Simulation summary

Task: estimate the LAK on r2SCAN geometries result for an H atom (neighbours In at 1.78 Å (which has 4 O), Zn at 1.81 Å (3 O); nearest O at 2.40 and 2.72 Å) at an O vacancy holding one H (charge +1; as H on metal; the missing O was bonded to 1 In, 1 Ga and 1 Zn; nearest metals Zn at 1.8 Å, Ga at 2.2 Å, In at 2.2 Å, Ga at 3.2 Å and Zn at 3.7 Å) in low-density amorphous InGaZnO$_4$ (4.75 g/cm³) (remark: such values missed their lab check, which had only other elements; a learned potential made the glass).
Answer: quadrupole coupling C_Q of ²H 0.049 MHz and field-gradient asymmetry η 0.64